First-principles data

Within HSE06 hybrid DFT, CoLi$_{4}$ [I4/m, tetragonal] is found to have a density of electronic states g(E) within roughly 0.2 eV on either side of the Fermi level of 0.305 states/eV per atom, a near-E$_{F}$ spin polarization of 3.06 % and a maximum site-projected spin moment of 2.232 μB.
BaZrAs2O8 [C2/m] was studied in TASK, where its calculated minimum vertical band gap equals 5.318 eV.
Within HISS, SrMgCu2 [R-3m] is found to have a frequency of the lowest Γ-point optical mode (negative values denote imaginary frequencies) of 78.77 cm^-1.
AuGaTe2 [I-42d] was studied in DFT-LDA (remark: without LO-TO splitting), where its ω$_{max}$(Γ) equals 207 cm^-1.
Cl$_{6}$MgRbSb [P312, trigonal] was studied in r²SCAN-L, where its conduction-band effective mass equals 1.53 m₀.
Within MACE-MPA-0 (machine-learned potential), YCuMnGe2 [I-4m2, no. 119] (under uniaxial strain of +1.5% in the [110] direction, other dimensions fixed) (remark: without LO-TO splitting) is found to have an ω$_{max}$(Γ) of 219 cm^-1.
MoV$_{5}$ [P-3m1, trigonal] (ε$_{biax}$ = -1.2% in the (0001) plane) was studied in HISS (remark: doubtful: it relaxed to a cell whose proportions differ from the given one's by over 8%), where its calculated energy band gap equals 0.00 eV.
Within PET-MAD-S 1.6 (machine-learned potential), CsLiTeCl6 [P312] (remark: without LO-TO splitting) is found to have an ω$_{max}$(Γ) of 307 cm^-1.
Within r2SCAN meta-GGA, zinc-blende MgSe [F-43m] (+3% biaxial strain in the (001) plane) (remark: without LO-TO splitting) is found to have an ω$_{max}$(Γ) of 269 cm^-1.
β-V2O5 [P21/m] (+2.4% biaxial strain in the (001) plane, other dimensions held) was studied in r²SCAN+D3(BJ), where its total energy per atom referenced to zero strain equals 10.91 meV atom⁻¹ and its mean biaxial stress (tension positive) equals 5.925 GPa.
Within r²SCAN+D4, AsMg$_{2}$PSr [Cm, monoclinic] is found to have a direction-averaged optical dielectric constant of 7.123 and a n$_{avg}$ (long-wavelength limit, mean over directions) of 2.669.
Within DFT-LDA, Pb2Sb2O4BrCl [Amm2] is found to have a longitudinal wave velocity of the polycrystalline aggregate of 3.696 km s⁻¹, a transverse acoustic velocity v$_{T}$ in polycrystalline form of 2.015 km s⁻¹ and a θ$_{D}$ from the mean sound velocity of 253.9 K.
Ca$_{2}$CuS$_{3}$ [Immm, orthorhombic] was studied in HSE12, where its frequency of the lowest Γ-point optical mode (negative values denote imaginary frequencies) equals 79.48 cm^-1.
Ga2IBr [C2/m] was studied in r²SCAN+D3(BJ), where its bulk modulus B$_{0}$ equals 15 GPa.
Within GGA-PBEsol, CaNiRuSi$_{2}$ [I-4m2, tetragonal] (with the lattice vectors of CaPdRuSi$_{2}$) is found to have a frequency of the lowest Γ-point optical mode (negative values denote imaginary frequencies) of 172.3 cm^-1.
ordered In$_{0.5}$Al$_{1.5}$NAs [Cm, monoclinic] was studied in r²SCAN+SOC (remark: doubtful: it includes the strain energy of another functional's geometry), where its E$_{f}$ equals -0.46 eV/atom.
Au2Tl2I3Br5 [P1] was studied in r²SCAN+rVV10, where its longest Tl–neighbour distance in the first coordination sphere equals 4.296 Å.
Within r2SCAN meta-GGA, BBe$_{2}$F$_{2}$FrO$_{3}$ [R32, rhombohedral] (ε$_{biax}$ = +2% in the (0001) plane) is found to have a frequency of the lowest Γ-point optical mode (negative values denote imaginary frequencies) of 66.02 cm^-1, a direction-averaged optical dielectric constant of 2.311, a n$_{avg}$ (long-wavelength limit, mean over directions) of 1.520 and a n$_{e}$ − n$_{o}$ of -0.059.
Within HSE06 hybrid DFT, ordered YIn$_{0.5}$Ga$_{0.5}$N$_{2}$ [Amm2, orthorhombic] is found to have a frequency of the lowest Γ-point optical mode (negative values denote imaginary frequencies) of 71.96 cm^-1.
Within r2SCAN meta-GGA, AgCdNaS$_{2}$ [P3m1, trigonal] is found to have a conduction-band effective mass of 0.15 m₀.
CHf$_{2}$N$_{3}$V$_{2}$ [Pmm2, orthorhombic] was studied in rVV10, where its density of electronic states g(E) within roughly 0.2 eV on either side of the Fermi level equals 0.668 states/eV per atom, its near-E$_{F}$ spin polarization equals 15.33 % and its maximum site-projected spin moment equals 0.412 μB.
Within GLLB-SC, Ca2OTe [P4/nmm] is found to have a conduction-band effective mass of 0.37 m₀.
Within HSE06 hybrid DFT, Mo2Si3C5 [R3m] (+1% biaxial strain in the (0001) plane) is found to have a density of electronic states g(E) within roughly 0.2 eV on either side of the Fermi level of 0.255 states/eV per atom, a total energy per atom referenced to zero strain of 3.118 meV atom⁻¹ and a mean biaxial stress (tension positive) of 4.537 GPa.
Within r2SCAN meta-GGA, ferroelectric LiTaO3 [R3c] (+1.6% biaxial strain in the (10-10) plane) (remark: doubtful: two programs disagree under PBEsol) is found to have an ε$_{s}$ of 37.3. When unstrained LiTaO3 (R3c) is measured, the static permittivity is 45 (single crystal).
CuLiNaPS$_{4}$ [I-4, tetragonal] was studied in PET-OMAD-S+D3(BJ) (machine-learned potential) (remark: doubtful: it relaxed to a cell whose proportions differ from the given one's by over 8%), where its bulk modulus B$_{0}$ equals 44 GPa.
Si$_{5}$Sn [P3m1, trigonal] was studied in BLYP (remark: doubtful: the gap is so narrow that the bands may be inverted), where its harmonic mean of the directional hole effective masses equals 0.196 m₀.
Cd$_{2}$MgS$_{2}$Se [Imm2, orthorhombic] (1 GPa) was studied in r²SCAN+rVV10, where its calculated energy band gap equals 1.95 eV.
CuNiSr$_{2}$ [R3m, rhombohedral] was studied in MACE-MPA-0 (machine-learned potential), where its cell volume per atom equals 30.6 Å^3/atom.
Within HSE06 hybrid DFT, AlFe$_{2}$Zr$_{2}$ [Immm, orthorhombic] (+3% strain applied along the [100] axis) (remark: without LO-TO splitting) is found to have an ω$_{max}$(Γ) of 324 cm^-1.
Within GGA-PBEsol, Au6CdAg [Cmmm] is found to have a frequency of the lowest Γ-point optical mode (negative values denote imaginary frequencies) of 55.17 cm^-1.
Within rVV10, Se$_{3}$TeVZr [P3m1, trigonal] is found to have a cell volume per atom of 25.0 Å^3/atom.
RbNaMg2P2 [P4mm] was studied in r2SCAN meta-GGA, where its unit cell dimension a equals 4.375 Å, its lattice parameter c equals 7.897 Å, its ρ equals 2.406 g/cm^3 and its average distance from each atom to its closest neighbor equals 2.843 Å.